Simulation summary

* In2S3, 2D form, bilayer, one layer rotated by 180°, S directly above In: HSEsol (remark: doubtful) electron affinity (EA) 5.85 eV
* BiSbSe2Te, 2D form, bilayer, 0° twist, Se atop Te: r²SCAN+rVV10 electron affinity (EA) 4.74 eV
* Sb2SeTe2, sheet, two layers, parallel, Te over Se: PBE+D3(BJ) (remark: doubtful) electron affinity (EA) 4.94 eV
* Ga2SeS, 2D form: r²SCAN+D3(BJ) (remark: doubtful) electron affinity (EA) 3.53 eV